DFT results

r2SCAN molecular dynamics run on clean (111) surface of palladium, recoil ejection of Pd from the surface, E_recoil = 5.729 eV, directed along the outward normal, on the topmost Pd (9 Pd–Pd bonds to the slab), A_cell = 0.79 nm², T = 0 K, single run finished: vertical rise Δz of Pd at 159.88 fs = 3.51 Å, vertical rise Δz of Pd at 207.88 fs = 4.05 Å